Computed values

CrNaP2Se6 (C2, monoclinic) / r²SCAN+rVV10 / density 4.24 g/cm³ / energy above competing phases -41 meV/atom / cohesive energy 3.37 eV/atom
F2O3Si2 (Fdd2, orthorhombic) / PBE / density 1.99 g/cm³ / energy above competing phases -1 meV/atom / cohesive energy 5.89 eV/atom
chalcopyrite-type LiN2P / r²SCAN+rVV10 / density 2.97 g/cm³ / cohesive energy 4.70 eV/atom
wurtzite lithium fluoride (P63mc, hexagonal) / r2SCAN / density 2.19 g/cm³ / cohesive energy 4.37 eV/atom; vs experimental value: LiF (Fm-3m): density 2.632 g/cm³, cohesive energy 204 kcal/mol (six-coordinate structure)